First-principles data

HSE06 on r2SCAN geometries predicts that an In atom (bonded to 5 O and 1 H; to 6 O without the defect; 2.28 Å from the defect) at an O vacancy holding one H (charge +1; as H on metal; the missing O was bonded to 2 In and 1 Ga; nearest metals Ga at 1.8 Å, In at 2.3 Å, In at 2.4 Å, Ga at 3.3 Å and Zn at 3.4 Å) in low-density amorphous InGaZnO4 (4.75 g/cm³) (remark: such values missed their lab check, which had only other elements; a learned potential made the glass; the sign means little, as η is near 1) has a ¹¹⁵In quadrupole coupling C_Q (eQV_zz/h) of -174 MHz.